[r2SCAN+rVV10 with HSE06 band edges] ZrS2 [R-3m], S vacancy, site 6c at 0 0 0.21, in the growth that favours it most (remark: further charges may be stable): ΔEf(q = +2) with the Fermi energy at the VBM = -0.61 eV, ΔEf(q = +1) with the Fermi energy at the VBM = 0.89 eV
[r²SCAN] Si2N2O [Cmc21], Mn migration by the interstitial mechanism, orthorhombic, charge 0, unpaired electrons: 3 (remark: In HSE06 the form with 5 unpaired electrons is 0.12 eV lower, and its own barrier is 0.47 eV): energy barrier for migration along [0 0 1] = 0.50 eV, upper-bound migration barrier for 2D percolation within the (1 0 0) plane = 2.61 eV, upper limit of the migration energy for three-dimensional diffusion = 3.11 eV
[r²SCAN] CrSnO4(010) surface [P2_1/c, No. 14], O termination above O and CrSn: local magnetic moment of the topmost Cr atoms = 1.01 Bohr magnetons
[r²SCAN] Ca2NiO4 [I4/mmm], (001) surface, ending in O over Ca: work function Φ = 4.56 eV
[r2SCAN+rVV10 with HSE06 band edges] CaTe2 [Pa-3, No. 205], V_{Te}, in the growth that favours it most (remark: further charges may be stable): formation energy (EF = Eg/2) = 0.88 eV
[r²SCAN] ErCuGe(10-12) surface [P6_3mc, No. 186], a half-occupied layer of Cu termination above Ge: work function Φ = 4.12 eV
[r²SCAN] Co2Ni(100) surface [Cmcm, No. 63], Ni termination above Co: work function Φ = 4.46 eV
[r2SCAN with HSE06 band edges] Sb4O4(SO4)(OH)2 [Pca2_1, No. 29], N_{O}, site 4a at 0.12 0.49 0.59, in equilibrium with the phases into which the crystal would decompose (remark: further charges may be stable): ΔEf(q = +1) with the Fermi energy at the VBM = 3.21 eV, ΔEf(q = 0) with the Fermi energy at the VBM = 3.73 eV, ΔEf(q = -1) with the Fermi energy at the VBM = 4.68 eV
[r2SCAN+rVV10 with HSE06 band edges] ordered Mg0.2Cd0.8Te [R3m, No. 160], Li_{Mg}, in the growth that favours it most: ΔEf(q = +1) with the Fermi energy at the VBM = 1.20 eV, ΔEf(q = 0) with the Fermi energy at the VBM = 1.00 eV, ΔEf(q = -1) with the Fermi energy at the VBM = 1.09 eV
[HSE06] monoclinic ZrO2 [P2_1/c, No. 14], Al_{Zr}-Sr_{Zr} complex (remark: the host may rearrange around Al_Zr–Sr_Zr(-1)): charge-state transition level (-/3-) referenced to the VBM = 1.99 eV, charge-state transition level (-/3-) under the CBM = 3.22 eV
[r²SCAN] δ-VN, single molybdenum impurity atom (remark: it replaces V; with a chemical potential of -1.42 eV for the replaced atom): enthalpy of solution from the pure element = 0.66 eV
[r²SCAN] NdPtGa(001) surface [Pnma, No. 62], Ga termination above Pt: outward displacement of the outermost Ga atoms relative to the slab centre = -0.04 Å